PBEsol predicts that the band of the Si-Si stretch of SiH3 bonded to Si (mixed with the motion of the slab's own bonds; one mode per cell) at the reacting site after the step Si2H6(g) → Si2H5* + H* (at the two atoms of one dimer (bare Si and bare Si)) on (2×1) Si(001) with H termination everywhere else (2.4 nm² surface cell) (remark: not checked against measurements; the product may have lower forms; rough, from few k-points) has an IR band intensity per simulation cell (sum over both field directions parallel to the surface) of 0.3 km/mol.